formula	space group	system	method	result
Na6BiS2	P-3m1	(11-20) surface	r2SCAN+rVV10	electron work function 2.56 eV
Zn16Sn16As8P23N	P2	-	r2SCANh	ΔHf -0.26 eV atom⁻¹